[DFT-r2SCAN] tetragonal strontium acetylide (I4/mmm), biaxially strained by +1% in the (100) plane: E_strained − E_unstrained = 1.538 meV per atom, average in-plane normal stress (+ tensile, − compressive) = 1.336 GPa
[MACE-MPA-0 (machine-learned potential)] ZnS (P3m1), +1.8% shear strain between [0001] and [1-100]: E_strained − E_unstrained = 0.538 meV per atom, τ = 0.474 GPa
[DFT-PBEsol] Ga₂SiTe (I4̄2d), +2% strain along the [001] axis, no transverse cell relaxation: E_strained − E_unstrained = 2.781 meV per atom, σ_uniaxial (tensile > 0) = 1.732 GPa
[SevenNet-0+D3(BJ) (machine-learned potential)] B4 magnesium selenide, +1.5% strain along the [112̄0] axis, no transverse cell relaxation: E_strained − E_unstrained = 1.305 meV per atom, σ_uniaxial (tensile > 0) = 1.086 GPa
[DFT-PBEsol] RbLi₂SbBr₆ (R3̄), biaxially strained by -1.6% in the (0001) plane: E_strained − E_unstrained = 1.863 meV per atom, average in-plane normal stress (+ tensile, − compressive) = -0.577 GPa
[PBEsol+D3(BJ)] germanium carbide (R3̄m), biaxially strained by -1% in the (0001) plane: E_strained − E_unstrained = 4.189 meV per atom, average in-plane normal stress (+ tensile, − compressive) = -4.941 GPa
[MACE-MPA-0 (machine-learned potential)] Ti₂ZnN MAX phase, +2.4% [11̄00] uniaxial strain: E_strained − E_unstrained = 4.967 meV per atom, σ_uniaxial (tensile > 0) = 4.938 GPa
[DFT-r2SCAN] MgCdO2 (R3m), +3.6% biaxial strain in the (0001) plane: E_strained − E_unstrained = 18.29 meV per atom, average in-plane normal stress (+ tensile, − compressive) = 5.754 GPa
[CHGNet 0.3.0+D3(BJ) (machine-learned potential)] AlSiCN (P3m1), biaxially strained by -1.2% in the (0001) plane: E_strained − E_unstrained = 2.543 meV per atom, average in-plane normal stress (+ tensile, − compressive) = -3.556 GPa
[r²SCAN+rVV10] SbSeCl (C2/m), biaxially strained by +1% in the (100) plane: E_strained − E_unstrained = 0.802 meV per atom, average in-plane normal stress (+ tensile, − compressive) = 0.469 GPa
[PET-OMAD-S (machine-learned potential)] B2Al4AsSb5 (P3m1), +4.5% shear strain between [0001] and [1-100]: E_strained − E_unstrained = 3.987 meV per atom, τ = 1.199 GPa
[DFT-r2SCAN] ordered In₀.₅Al₀.₅P (P4̄m2), biaxially strained by +1% in the (110) plane: E_strained − E_unstrained = 1.593 meV per atom, average in-plane normal stress (+ tensile, − compressive) = 1.113 GPa
[TM] Ruddlesden–Popper Sr₄Ti₃O₁₀, biaxially strained by +0.5% in the (001) plane: E_strained − E_unstrained = 0.531 meV per atom, average in-plane normal stress (+ tensile, − compressive) = 1.641 GPa
[mBEEF] GaAl₂P₂As (I4̄m2), biaxially strained by +4.5% in the (001) plane: E_strained − E_unstrained = 35.05 meV per atom, average in-plane normal stress (+ tensile, − compressive) = 5.548 GPa
[TM] rock-salt indium mononitride, -0.5% [111] uniaxial strain: E_strained − E_unstrained = 0.350 meV per atom, σ_uniaxial (tensile > 0) = -1.490 GPa
[DFT-PBEsol] polonium(IV) oxide (Fm3̄m), biaxially strained by +2% in the (001) plane: E_strained − E_unstrained = 12.39 meV per atom, average in-plane normal stress (+ tensile, − compressive) = 7.170 GPa